## Y2MgGeO6 (R-3), (11-20) surface plane, 8.1 Å thick
HSE results
average nearest-neighbor distance: 1.945 Å
distance between the top and bottom atomic planes of the slab: 7.321 Å
smallest interatomic separation: 1.798 Å

## SnPd2Sc2 (R-3m), (0001) surface plane, 9.8 Å thick
r²SCAN results
average nearest-neighbor distance: 2.762 Å
distance between the top and bottom atomic planes of the slab: 8.261 Å
smallest interatomic separation: 2.736 Å

## GaZn2Ag (P4/mmm), (110) surface plane, 4.8 Å thick
r²SCAN results
average nearest-neighbor distance: 2.704 Å
distance between the top and bottom atomic planes of the slab: 2.681 Å
smallest interatomic separation: 2.687 Å

## Pb5S2I6 (C2/m), sheet, 1 layer
r2SCAN+rVV10 results
average nearest-neighbor distance: 2.997 Å
thickness between the outermost atoms: 5.393 Å
lattice constant a: 4.462 Å
b lattice parameter: 31.23 Å

## CoSc5 (C2/m), (100) surface plane, 5.1 Å thick
r²SCAN results
average nearest-neighbor distance: 2.766 Å
distance between the top and bottom atomic planes of the slab: 2.937 Å
smallest interatomic separation: 2.682 Å

## IrBa2O3 (Immm), (001) surface plane, 13.3 Å thick
r²SCAN results
average nearest-neighbor distance: 2.250 Å
distance between the top and bottom atomic planes of the slab: 10.87 Å
smallest interatomic separation: 1.942 Å

## Nb8TaTi2, (001)-oriented film, roughly 12 angstroms thick, using the ordered phase's crystallographic axes, outermost niobium atoms replaced by scandium
GGA-PBEsol results
average nearest-neighbor distance: 2.707 Å
thickness between the outermost atoms: 11.89 Å
separation between a replacement atom and the closest atom in the rest of the thin film: 2.870 Å

## NbGa (I41/amd), (001) surface, 9.8 Å film
r²SCAN results
average nearest-neighbor distance: 2.594 Å
distance between the top and bottom atomic planes of the slab: 7.203 Å
smallest interatomic separation: 2.587 Å

## Fe6PtNi2 (C2/m), (100) surface, 10.5 Å film
GGA-PBEsol results
average nearest-neighbor distance: 2.455 Å
distance between the top and bottom atomic planes of the slab: 9.769 Å
smallest interatomic separation: 2.378 Å

## Sc5RhAg4 (P4/mmm), (101) surface, 13.0 Å film
r²SCAN results
average nearest-neighbor distance: 2.814 Å
distance between the top and bottom atomic planes of the slab: 12.64 Å
smallest interatomic separation: 2.524 Å

## SnAg5 (C2/m), (100) surface plane, 9.5 Å thick
r²SCAN results
average nearest-neighbor distance: 2.918 Å
distance between the top and bottom atomic planes of the slab: 7.425 Å
smallest interatomic separation: 2.898 Å

## Zr2Sn (I4/mmm), (100) surface, 9.3 Å film
r²SCAN results
average nearest-neighbor distance: 3.065 Å
distance between the top and bottom atomic planes of the slab: 7.766 Å
smallest interatomic separation: 3.030 Å

## WN2 (tungsten dinitride) (P6_422), (10-11) surface plane, 7.9 Å thick
r²SCAN results
average nearest-neighbor distance: 1.769 Å
distance between the top and bottom atomic planes of the slab: 7.005 Å
smallest interatomic separation: 1.698 Å

## ZnBr2 (I-42d), (110) surface, 10.2 Å film
r²SCAN results
average nearest-neighbor distance: 2.363 Å
distance between the top and bottom atomic planes of the slab: 9.117 Å
smallest interatomic separation: 2.242 Å

## SnAg2S2Se (Cmc2_1), (100) surface plane, 6.1 Å thick
HSE results
average nearest-neighbor distance: 2.410 Å
distance between the top and bottom atomic planes of the slab: 4.206 Å
smallest interatomic separation: 2.380 Å

## Cu4Ca3Sr (P3m1), (11-20) surface plane, 8.3 Å thick
r²SCAN results
average nearest-neighbor distance: 2.681 Å
distance between the top and bottom atomic planes of the slab: 6.488 Å
smallest interatomic separation: 2.354 Å

## Ga3PtSr (I4mm), (100) surface plane, 8.7 Å thick
r²SCAN results
average nearest-neighbor distance: 2.661 Å
distance between the top and bottom atomic planes of the slab: 6.814 Å
smallest interatomic separation: 2.480 Å

## CuSe2 (copper diselenide), (10-10)-oriented film, ~10 Å thick, outermost Se replaced by S
GGA-PBEsol results
average nearest-neighbor distance: 2.301 Å
thickness between the outermost atoms: 8.106 Å
separation between a replacement atom and the closest atom in the rest of the thin film: 2.286 Å

## BiSn3In (P2_1/m), (010) surface plane, 8.0 Å thick
GGA-PBEsol results
remark: doubtful: the cells may differ in a second way, such as a distortion that only some of them made, so their differences needn't come from the stated change
average nearest-neighbor distance: 3.058 Å
distance between the top and bottom atomic planes of the slab: 6.701 Å

## AgLaOSe (P4/nmm), (100) surface plane, 6.1 Å thick
HSE results
average nearest-neighbor distance: 2.462 Å
distance between the top and bottom atomic planes of the slab: 4.330 Å
smallest interatomic separation: 2.225 Å

## CoFe4Zr5 (P4/mmm), (110) surface plane, 6.6 Å thick
r²SCAN results
average nearest-neighbor distance: 2.716 Å
distance between the top and bottom atomic planes of the slab: 4.696 Å
smallest interatomic separation: 2.579 Å

## GaNa3I4 (I4/mmm), (100) surface plane, 9.6 Å thick
HSE results
average nearest-neighbor distance: 3.192 Å
distance between the top and bottom atomic planes of the slab: 6.761 Å
smallest interatomic separation: 3.135 Å

## InAs (indium monoarsenide) (P4_2/mnm), (001) surface plane, 10.8 Å thick
HSE results
average nearest-neighbor distance: 2.606 Å
distance between the top and bottom atomic planes of the slab: 9.083 Å
smallest interatomic separation: 2.576 Å

## Zn2AgPt2 (P4/mbm), (100) surface plane, 7.3 Å thick
r²SCAN results
average nearest-neighbor distance: 2.589 Å
distance between the top and bottom atomic planes of the slab: 5.927 Å
smallest interatomic separation: 2.540 Å